At the HSE level, B2 MnRh (++− spin pattern) (remark: doubtful) shows an E − E(FM start) of -47.27 meV per Mn atom.
At the HSE12 level, MgMnF6 (space group Fm-3m) (moments alternating up-down-up-down) (remark: doubtful: the k-mesh, or the interpolation on it, may be too coarse) shows an E − E(FM start) of -2.569 meV per Mn atom.
According to HISS, MnSe (manganese monoselenide) (space group P6_3/mmc) (↑↑↓↓) (remark: doubtful: the result may owe much to the strain of another method's geometry) has an E − E(FM start) of -138.8 meV per Mn atom.
At the LDA level, ScMnAsO (space group P4/nmm) (moments alternating up-down-up-down) (remark: doubtful: it includes the strain energy of another functional's geometry) shows an E − E(FM start) of 186.0 meV per Mn atom.
According to HSE, MnRu2As (space group P4/mmm) (++− spin pattern) (remark: doubtful) has an E − E(FM start) of 11.79 meV per Mn atom.
According to AM05, Mn2NiZnC (space group P4/mmm) (120° spiral spin structure) (remark: doubtful) has an E − E(FM start) of 27.57 meV per Mn atom.
According to r²SCAN, Mn2CuGe (space group P4/mmm) (↑↑↓↓) (remark: doubtful) has an E − E(FM start) of -14.71 meV per Mn atom.
At the GAM level, MnAlSn (space group P4/nmm) (moments alternating up-down-up-down) (remark: doubtful) shows an E − E(FM start) of 90.42 meV per Mn atom.
According to r²SCAN, TaMnCo2 (space group P4/mmm) (++− spin pattern) (remark: doubtful: it includes the strain energy of another functional's geometry) has an E − E(FM start) of 214.4 meV per Mn atom.
At the GGA-PBEsol level, TaMnIr2 (space group P4/mmm) (spins up-up-down) (remark: doubtful) shows an E − E(FM start) of 32.12 meV per Mn atom.
According to MS-B86bl, Cu2MnGa (space group Fm-3m) (spins up-up-down-down) (remark: doubtful) has an E − E(FM start) of 88.68 meV per Mn atom.
According to HSE, MnPdP (space group Pmmn) (↑↑↓↓) (remark: doubtful: it includes the strain energy of another functional's geometry) has an E − E(FM start) of 79.40 meV per Mn atom.